Simulation summary

| formula | symmetry | case | method | result |
|---|---|---|---|---|
| Ca2OsIO6 | C2/m | osmium-189 Mössbauer spectra | r2SCAN meta-GGA | quadrupole coupling (Os) -23.05 mm/s; field gradient Vzz (Os) -32.4 ×10²¹ V/m²; field gradient's asymmetry (Os) 0.21 |
| Cs2OsF6 | P-3m1 | osmium-189 Mössbauer spectra | r2SCAN meta-GGA | quadrupole coupling (Os) 28.08 mm/s; field gradient Vzz (Os) 39.4 ×10²¹ V/m²; field gradient's asymmetry (Os) 0.33 |
| CsNaOsO4 | I-4 | 189Os Mössbauer spectrum | r2SCAN meta-GGA | quadrupole coupling (Os) 14.01 mm/s; field gradient Vzz (Os) 19.7 ×10²¹ V/m²; field gradient's asymmetry (Os) 0.00 |
| Ca2AlOsO6 | P21/c | osmium-189 Mössbauer spectra | r2SCAN meta-GGA | quadrupole coupling (Os) -1.29 mm/s; field gradient Vzz (Os) -1.81 ×10²¹ V/m²; field gradient's asymmetry (Os) 0.44 |
| OsBrCl3 | P21/c | osmium-189 Mössbauer spectra | r²SCAN+rVV10 | quadrupole coupling (Os) -4.41 mm/s; field gradient Vzz (Os) -6.19 ×10²¹ V/m²; field gradient's asymmetry (Os) 0.86 |
| K3YOs2O9 | P-3m1 | osmium-189 Mössbauer spectra | r2SCAN meta-GGA | quadrupole coupling (Os) -0.94 mm/s; field gradient Vzz (Os) -1.32 ×10²¹ V/m²; field gradient's asymmetry (Os) 0.00 |
| Na2OsCdH6 | P-3m1 | osmium-189 Mössbauer spectra | r2SCAN meta-GGA | quadrupole coupling (Os) 14.17 mm/s; field gradient Vzz (Os) 19.9 ×10²¹ V/m²; field gradient's asymmetry (Os) 0.00 |
| YbOsB2 | Pnma | osmium-189 Mössbauer spectra | r2SCAN meta-GGA | quadrupole coupling (Os) 14.85 mm/s; field gradient Vzz (Os) 20.9 ×10²¹ V/m²; field gradient's asymmetry (Os) 0.59 |
| NaOsO4 | I41/a | 189Os Mössbauer spectrum | r2SCAN meta-GGA | quadrupole coupling (Os) -6.89 mm/s; field gradient Vzz (Os) -9.67 ×10²¹ V/m²; field gradient's asymmetry (Os) 0.00 |
| Ce3Os | Pnma | 189Os Mössbauer spectrum | r2SCAN meta-GGA | quadrupole coupling (Os) 23.35 mm/s; field gradient Vzz (Os) 32.8 ×10²¹ V/m²; field gradient's asymmetry (Os) 0.10 |
| OsBr2Cl8 | C2/m | osmium-189 Mössbauer spectra | r²SCAN+rVV10 | quadrupole coupling (Os) 13.05 mm/s; field gradient Vzz (Os) 18.3 ×10²¹ V/m²; field gradient's asymmetry (Os) 0.29 |
| Ag3OsCl8 | C222 | osmium-189 Mössbauer spectra | r²SCAN+rVV10 | quadrupole coupling (Os) -4.26 mm/s; field gradient Vzz (Os) -5.98 ×10²¹ V/m²; field gradient's asymmetry (Os) 0.17 |
| BaOsO3 | Pm-3m | osmium-189 Mössbauer spectra | r2SCAN meta-GGA | quadrupole coupling (Os) -1.45 mm/s |
| CsLiOsCl6 | P312 | osmium-189 Mössbauer spectra | r²SCAN+rVV10 | quadrupole coupling (Os) -28.72 mm/s; field gradient Vzz (Os) -40.3 ×10²¹ V/m²; field gradient's asymmetry (Os) 0.00 |
| Y7OsBr12 | R-3 | osmium-189 Mössbauer spectra | r²SCAN+rVV10 | quadrupole coupling (Os) -9.38 mm/s; field gradient Vzz (Os) -13.2 ×10²¹ V/m²; field gradient's asymmetry (Os) 0.00 |
| UOs2 | Fd-3m | 189Os Mössbauer spectrum | r2SCAN meta-GGA | quadrupole coupling (Os) -17.32 mm/s; field gradient Vzz (Os) -24.3 ×10²¹ V/m²; field gradient's asymmetry (Os) 0.00 |
| NaSr3OsO6 | R-3c | osmium-189 Mössbauer spectra | r2SCAN meta-GGA | quadrupole coupling (Os) -0.40 mm/s; field gradient Vzz (Os) -0.56 ×10²¹ V/m²; field gradient's asymmetry (Os) 0.00 |
| double perovskite LiSm2OsO6 | - | osmium-189 Mössbauer spectra | r2SCAN meta-GGA | quadrupole coupling (Os) 2.60 mm/s; field gradient Vzz (Os) 3.65 ×10²¹ V/m² |
| CsSr2OsO5 | Immm | osmium-189 Mössbauer spectra | r2SCAN meta-GGA | quadrupole coupling (Os) 16.20 mm/s; field gradient Vzz (Os) 22.7 ×10²¹ V/m²; field gradient's asymmetry (Os) 0.45 |
| Cs2OsCl5F | I4mm | osmium-189 Mössbauer spectra | r²SCAN+rVV10 | quadrupole coupling (Os) 21.46 mm/s; field gradient Vzz (Os) 30.1 ×10²¹ V/m²; field gradient's asymmetry (Os) 0.00 |
| GaOsO4 | I41md | 189Os Mössbauer spectrum | r2SCAN meta-GGA | quadrupole coupling (Os) -7.09 mm/s; field gradient Vzz (Os) -9.96 ×10²¹ V/m²; field gradient's asymmetry (Os) 0.80 |
| Ca2ZnOsO6 | P21/c | osmium-189 Mössbauer spectra | r2SCAN meta-GGA | quadrupole coupling (Os) -9.52 mm/s; field gradient Vzz (Os) -13.4 ×10²¹ V/m²; field gradient's asymmetry (Os) 0.54 |
| CoOs(NH3)6(SCN)6 | P-1 | osmium-189 Mössbauer spectra | r²SCAN+rVV10 | quadrupole coupling (Os) 18.61 mm/s; field gradient Vzz (Os) 26.1 ×10²¹ V/m²; field gradient's asymmetry (Os) 0.71 |
| Na2AcOsO6 | P21/c | osmium-189 Mössbauer spectra | r2SCAN meta-GGA | quadrupole coupling (Os) 7.71 mm/s; field gradient Vzz (Os) 10.8 ×10²¹ V/m²; field gradient's asymmetry (Os) 0.67 |